Calculated properties

Compound; Symmetry; System; Theory; Remark; Result
the reaction cyclo[CH(SiI3)CHCHCHCH]* → (Cp)* + SiI3* on Si-terminated TaSi2(10-12); -; -; rev-vdW-DF2; not checked against measurements; reaction energy (each species adsorbed separately) -0.70 eV
α-cristobalite SiO2(101) with 4.9 single silanols per nm²; -; "N atom (in a molecule with no bond to the surface; bonded to 2 C and Si; accepting an H bond from O) of intact adsorbed SiH(NMe2)3, coverage 0.61 per nm²"; PBEsol ΔSCF on r2SCAN+rVV10 geometries; its lab check passed, but had no case like this; core-level N 1s binding energy (from the vacuum level of the adsorbate-free surface, calibrated to one measured line) 404.25 eV
fragmentation of surface-bound Ir(cyclo[C(CHCH₃)CHCHCHCH])(chd) into Ir(chd) and cyclo[C(CHCH₃)CHCHCHCH] adsorbates on iridium (111); -; chd: 1,3-cyclohexadiene; optB88-vdW//rev-vdW-DF2; this method puts whole depositions too far uphill; reaction energy (each species adsorbed separately) -0.48 eV
bare GaN(101̄0) with an in-plane strain of +3.0%; -; neutral C atom on N's site, 1.40 nm² surface cell; r2SCAN+rVV10; -; "mean length of the C atom's bonds to the host (in the top atomic layer) 1.94 Å; mean length of the C atom's bonds to the host (in the second atomic layer) 1.96 Å; mean length of the C atom's bonds to the host (in the third atomic layer) 2.01 Å; mean length of the C atom's bonds to the host (in the fourth atomic layer) 1.96 Å; mean length of the C atom's bonds to the host (in the sixth atomic layer) 2.00 Å"
HfZrO4; Cmmm; Y on Zr's site; DD-RSH-CAM; "a lower state may be missing; this method missed its lab check on levels"; emission width at 300 K (electron capture at charge 0) 0.77 eV
wurtzite GaN; P63mc; interstitial H, charge +1, no free-carrier scattering, 1e20 defects/cm³, 300 K, relaxation-time approximation; PBEsol (partly with r2SCAN force constants) + T-matrix and Boltzmann transport; "the same calculation in r2SCAN missed its lab check on dopants that give free carriers; the defect's scattering is probably a little low; rough, as an atom is too loosely held to be harmonic"; "phonon frequency (below which 50% of the heat is carried) 3.4 THz; phonon mean free path (below which 50% of the heat is carried) 170 nm"
the gas-phase dissociative electron attachment e⁻ + YFCl2 → YFCl + Cl⁻; -; -; r2SCAN-D4//ωB97X-D3(BJ); not checked against measurements; thermochemical threshold energy at 0 K 1.72 eV
interstitial H in amorphous In-Ga-Zn oxide (In:Ga:Zn = 1:4:1); -; 174-atom sample no. 7, Fermi level at the conduction band minimum, against ½H2; hybrid DFT (HSE06); "a learned potential made the glass; the activation energy is too high, to judge by measurements"; lowest formation energy plus long-range migration barrier (charge +1) 0.62 eV